CCSD(T)//ωB97X-D3(BJ) run on the gas-phase dissociation Be(OH) → Be + OH (remark: not checked against measurements) finished: bond dissociation energy at 0 K = 4.49 eV